First-principles data

We ran SOGGA on intermetallic LiTiPdGa in F-43m, #216 (remark: without LO-TO splitting) and found that its highest optical phonon frequency at Γ is 435 1/cm.